An O atom (bonded to 2 Ga and 1 Zn at 1.83 to 1.96 Å) in low-density amorphous InGaZnO4 (5.24 g/cm³) (defect-free, quenched sample 1) was studied in r2SCAN (remark: such values missed their lab check; a learned potential made the glass), where its electric quadrupole coupling constant C_Q of the O-17 nucleus equals 5.13 MHz and its quadrupolar asymmetry equals 0.71.